Calculations on gaseous RuF2(CO)2 (name: dicarbonyldifluororuthenium) with PBE0-D3(BJ)//ωB97X-D3(BJ) (remark: a ground state's spin is unsure) yield a singlet–triplet electronic energy gap (ET − ES) of 0.37 eV.